First-principles data

[r²SCAN] C interstitial defect in the vicinity of the nitrided SiO2/4H-SiC{0001} polar-face interface, 5.4 Å into the 4H-SiC from interface 2, the C face, (000-1), of 4H-SiC against nitrided SiO2, bonded to 1 C + 2 Si at charge +2, bonded to 4 Si at charge -2 (remark: one site in one model; the same calculation in HSE06 missed its lab check): position of the +2/+1 charge transition level relative to the valence-band maximum of 4H-SiC = 0.42 eV, position of the +1/0 charge transition level relative to the valence-band maximum of 4H-SiC = 1.11 eV, position of the 0/-1 charge transition level relative to the valence-band maximum of 4H-SiC = 2.39 eV
[HSE] interstitially incorporated O close to where the Al2O3 film meets the 4H-SiC(0001) substrate, C-face 4H-SiC(000-1)/Al2O3 interface 2, 5.0 Å on the 4H-SiC side, 1 C + 2 Si coordination for charge +2, 3 Si coordination for charge -2 (remark: one site in one model; one charge is only metastable; this method missed its lab check): position of the +2/+1 charge transition level relative to the valence-band maximum of 4H-SiC = -0.21 eV, ε(+2/+1) relative to the conduction band minimum of 4H-SiC, measured downward = 3.34 eV, Fermi level above the amorphous Al2O3 VBM at which charge states +2 and +1 have equal formation energy = 2.34 eV, thermodynamic transition level (+2/+1), energy below the conduction band minimum of amorphous Al2O3 = 3.10 eV